formula; symmetry; functional; weak magnetisation μ0M [mT]
strontium chromium osmium oxide Sr₂CrOsO₆; P2₁/m, monoclinic; r²SCAN+U; 1.0